At the r2SCAN+D3(BJ) level, Ga2 N5 Sc2 Y1 in Imm2, No. 44 (+0.8% axial strain in the [001] direction) shows a mh* (harmonic average over directions) of 0.448 m₀, a strain energy Es of 0.733 meV per atom and a σ_uniaxial (tensile > 0) of 2.538 GPa.
According to SevenNet-0 (machine-learned potential), CrTiHfN3 in P3m1 has an average volume per atom of 10.3 Å3/atom.
According to DFT-PBE, Co2 Eu1 Ge2 in I4/mmm, No. 139 has a largest atomic spin magnetic moment of 6.463 μB.
At the SevenNet-l3i5+D3(BJ) (machine-learned potential) level, CdZn4S5 in R3m shows a single-crystal elastic constant C44 of 20.29 GPa.